Calculated properties

We ran DFT-PBE on Sn3GeSi2 in P3m1, trigonal and found that its energy of formation is 0.10 eV per atom.
When Co3NiFe4 in Im-3m is calculated with DFT-PBE, the energy of formation is -0.02 eV per atom.
We ran SevenNet-0+D3(BJ) (machine-learned potential) on ilmenite AgSbO3 in R-3, rhombohedral and found that its energy of formation is -1.08 eV per atom.
When CuAuO2 in P-3m1 is calculated with DFT-PBE (remark: doubtful: it includes the strain energy of another functional's geometry), the energy of formation is 0.00 eV per atom.
When Co3CdN in Pm-3m is calculated with revPBE, the energy of formation is 0.12 eV per atom.
We ran DFT-PBEsol on Pb2GeSe3 in P-3m1 and found that its energy of formation is -0.42 eV per atom.
When PtPd2TiSi4 in Pm, monoclinic is calculated with DFT-PBE, the energy of formation is -0.50 eV per atom.
We ran DFT (LDA) on MgCdPb2O4 in P4mm, tetragonal (remark: doubtful: it includes the strain energy of another functional's geometry) and found that its energy of formation is -1.45 eV per atom.
We ran MACE-MPA-0 (machine-learned potential) on PtCu2 in C2/m, monoclinic and found that its energy of formation is -0.12 eV per atom.
When AlBNAs in P-6m2 is calculated with DFT (LDA), the energy of formation is -0.28 eV per atom.
We ran DFT-PBEsol on Ga2AlN3 in P6_3mc, hexagonal and found that its energy of formation is -1.07 eV per atom.
When Cs2ClBr in P4mm is calculated with DFT-PBE, the energy of formation is -1.91 eV per atom.